Q: What does PBEsol (partly with r²SCAN force constants) + T-matrix and Boltzmann transport give for B on P's site in zinc-blende InP [F-43m] (neutral, 2 unpaired electrons, 1e20 defects/cm³) (remark: the same calculation in r2SCAN missed its lab check; leaves out scattering by the defect's spin or reorientation; rough, as its electronic state depends on the k-points; sensitive to a small gap between the defect's levels)?
A: The κ_lat(200 K) is 29.5 W m-1 K-1, the κ_lat(400 K) is 16.5 W m-1 K-1 and the κ_lat(600 K) is 11.4 W m-1 K-1.

Task: estimate the harmonic transition-state theory on r²SCAN+rVV10//rev-vdW-DF2 result for the WBr4–Br bond-breaking step WBr5* → WBr4* + Br* on Si-terminated t-WSi2(112) with 4.8 CH3 nm⁻² preadsorbed (1.24 nm² cell) (remark: the same calculation in rev-vdW-DF2 missed its lab check on clean surfaces' barriers; the surface itself rearranges; the layer rearranges into a higher form than its reference, and a lower one may exist; any barrier to entering the layer is left out; may be too fast, as any rise to the separated fragments isn't counted).
Answer: log10 of the reactive sticking coefficient at 300 °C, neglecting site blocking by the layer -0.8

Task: estimate the G0W0@ωB97X-D3(BJ)//ωB97X-D3(BJ) result for gaseous Zr(OiPr)3 (name: triisopropoxozirconium) (remark: not checked against measurements).
Answer: vertical ionization energy from occupied level 1 (counted from the HOMO, degenerate levels as one) 5.9 eV, vertical ionization energy from occupied level 2 (counted from the HOMO, degenerate levels as one) 9.9 eV, vertical ionization energy from occupied level 3 (counted from the HOMO, degenerate levels as one) 10.0 eV, vertical ionization energy from occupied level 4 (counted from the HOMO, degenerate levels as one) 10.4 eV, vertical ionization energy from occupied level 5 (counted from the HOMO, degenerate levels as one) 12.8 eV and vertical ionization energy from occupied level 6 (counted from the HOMO, degenerate levels as one) 13.4 eV

Task: estimate the B2GP-PLYP-D3(BJ)//ωB97X-D3(BJ) result for gaseous Mo(PH3) (name: (phosphine)molybdenum) (remark: not checked against measurements; a species has a lower, rearranged form).
Answer: adiabatic electron affinity (AEA) with the anion as a loose complex of fragments 0.45 eV

Q: What does rev-vdW-DF2 give for an ordered monolayer of the amine C10H6F17N (R-NH2 → RNH2*, R = 1H,1H,2H,2H-perfluorodecyl) on bare tetragonal SrTiO3(001), SrO-ended (remark: not checked against measurements; a small difference, which magnifies errors)?
A: The reaction energy per additional molecule as coverage goes from 1.65 to 2.20 nm⁻² (negative if favourable) is -1.2 eV and the reaction energy per additional molecule as coverage goes from 2.20 to 3.30 nm⁻² (negative if favourable) is -1.0 eV.

Q: What does r²SCAN on HSE06 geometries give for a pair made of a substitutional manganese impurity at the gallium site and the hydrogen interstitial in hexagonal GaN (charge +1, spin 2, about Cs symmetry, nucleus: Mn with 4 N at 1.89 to 2.43 Å, 1 H at 1.94 Å and 2 Ga at 2.72 Å, part of the defect and with the most spin) (remark: transition-metal guests' couplings missed their lab check; the orbital term is left out, and may be large)?
A: The isotropic ⁵⁵Mn HFC a_iso is 64.0 MHz and the dipolar part T of the ⁵⁵Mn hyperfine interaction (A∥ = a_iso + 2T) is 19.6 MHz.

Task: estimate the DD-PBE0 on HSE06 geometries result for a pair made of a substitutional lanthanum impurity at the hafnium site and a substitutional lanthanum impurity at the hafnium site in zircon-type HfO4Si (charge -1, spin 1/2, about C2h symmetry, nucleus: La with 8 O at 2.27 to 2.50 Å, part of the defect, 2.33 Å from the atom with the most spin, mean of 2 alike).
Answer: spin-up minus spin-down electron count in the atom's Voronoi cell 0.011 electrons

Task: estimate the hybrid DFT (HSE06) result for a substitutional lead impurity at the aluminum site in α-AlF3 (with the pure elements as reservoirs) (remark: not checked against measurements).
Answer: formation energy with the Fermi level at midgap 8.82 eV, thermodynamically stable charge state at EF = E_VBM + Eg/2 -1 e, formation energy at the VBM for charge state +1 4.73 eV, formation energy at the VBM for charge state 0 9.04 eV and formation energy at the VBM for charge state -1 14.09 eV

Task: estimate the r²SCAN+rVV10 result for one NH3 molecule in H12Si108 model of a-Si:H with 10% H (at one cell's bottleneck, in a ring of 16 Si atoms, centred 0.81 Å from the nearest atom of the undisturbed glass, closest contact H to H 1.64 Å, at the transition state) (remark: a learned potential made the glass; for the intact gas, which may also react with the glass).
Answer: net molecular charge (Bader) -0.04 e, r_max (longest bond in the molecule) 1.030 Å, maximum atomic displacement of the glass 1.62 Å and energy cost of deforming the glass 1.63 eV

Q: What does DFT (r2SCAN) give for an O atom (bonded to 4 In; 2.73 Å from the defect) at an O vacancy holding two H (charge 0; as two H on metals; the missing O was bonded to 2 In and 2 Zn; nearest metals Zn at 2.0 Å, In at 2.1 Å, Zn at 2.5 Å, In at 2.7 Å and In at 3.4 Å) in amorphous oxide of In and Zn in the atomic ratio 1:1 (remark: such values missed their lab check; a learned potential made the glass; the structure isn't a minimum in HSE06)?
A: The ¹⁷O QCC (C_Q) is -2.44 MHz and the electric field gradient asymmetry parameter is 0.77.

Task: estimate the DFT (r2SCAN) result for missing O atom near the interface of amorphous ZrO2 with amorphous Al2O3 (0.1 Å into the amorphous Al2O3 from interface 1, at a site bonded to 2 Al + 1 Zr) (remark: one site in one model; a metastable level in HSE06; the same calculation in HSE06 missed its lab check).
Answer: E(+1/0) − EV, with EV of amorphous ZrO2 2.70 eV

Task: estimate the r²SCAN+rVV10 result for the etch step *AsH2 + *AsH → *As + AsH3(g) (AsH3 forming from AsH2 and a neighbouring AsH; once the site has reacted with 3 HBr) on bare GaAs(110) (1.35 nm² cell).
Answer: difference in outward supercell dipole between the transition state and the starting surface (TS minus surface) 0.19 e Å

Task: estimate the DFT (r2SCAN) result for cubic GaSb [F-43m, cubic] (in compression along [111], other stresses relaxed) (remark: on a k-mesh that may miss the band edges; past the first instability in r2SCAN).
Answer: calculated E_gap (compressive strain = 16%) 0.00 eV, calculated E_gap (compressive strain = 18%) 0.00 eV and calculated E_gap (compressive strain = 20%) 0.00 eV

Q: What does DFT (r2SCAN) give for a W atom (bonded to 1 O at 2.31 Å and 8 W at 2.67 to 3.33 Å; 2.7 Å from the defect's centre; 0.3 Å outside the electrode's outer plane) at Si on Hf's site (2.8 Å into the monoclinic HfO2(010) from the electrode's outer plane) in a stack of m-HfO2(010) sandwiched by W(110) electrodes (remark: one small model of the interface; includes a wider rearrangement of the stack; atoms move off their sites)?
A: The ground-state atoms-in-molecules (AIM) charge on W is 0.19 e.

Task: estimate the r²SCAN on HSE06 geometries result for a pair made of a substitutional germanium impurity at the zirconium site and a substitutional nitrogen impurity at the oxygen site in monoclinic O2Zr [P21/c, monoclinic] (charge 0, spin 1/2, on the O site with 3 Zr at a mean 2.09 Å, about C1 symmetry, nucleus: O with 1 Ge at 2.00 Å and 3 Zr at 2.18 to 2.34 Å, 2.9 Å from the atom with the most spin) (remark: this charge is never the stable one; in a test radical the isotropic part was over 25% off the all-electron value).
Answer: ¹⁷O Fermi contact term -3.78 MHz and electron–nuclear dipolar coupling constant T for ¹⁷O (A∥ = A_iso + 2T) -3.08 MHz

Q: What does hybrid DFT (HSE06) give for Sb on Pb's site in rock-salt PbSe [Fm-3m]?
A: The dNN(Sb–Se) at q = +1 is 2.66 Å and the magnitude of the Sb displacement from its lattice site for defect charge +1 is 0.23 Å.